tetragonal RbCuS (I4/mmm, no. 139) by DFT (r2SCAN) → formation energy per atom -0.84 eV/atom
TlSe-type indium(II) telluride by DFT (LDA) (remark: doubtful: it includes the strain energy of another functional's geometry) → formation energy per atom -0.21 eV/atom; vs experimental value: formation enthalpy -17.2 kcal/mol (298 K)
HfSeH2 (Pmn21) by hybrid DFT (HSE06) → formation energy per atom -0.85 eV/atom
Zn5STe4 (R3m) by MACE-MPA-0 (machine-learned potential) → formation energy per atom -0.52 eV/atom
rhombohedral Li2CdZnP2 (R3m, no. 160) by DFT (LDA) → formation energy per atom -0.47 eV/atom
orthorhombic Rb2CuBi (Cmcm, no. 63) by SG4 → formation energy per atom -0.12 eV/atom
monoclinic Ga2In2N3As (Cm, no. 8) by PET-OMat-S (machine-learned potential) → formation energy per atom 0.07 eV/atom
tetragonal RbNaMg2As2 (P4mm, no. 99) by DFT (r2SCAN) → formation energy per atom -0.79 eV/atom
rhombohedral Na2YInI6 (R3, no. 146) by DFT (r2SCAN) → formation energy per atom -1.48 eV/atom
In2AlSb3 (P3m1) by DFT (r2SCAN) → formation energy per atom -0.24 eV/atom
Mg3GaN (Pm-3m) by vdW-DF2 → formation energy per atom -0.45 eV/atom
Ga4Al3NP6 (R3m) by hybrid DFT (HSE06) → formation energy per atom -0.52 eV/atom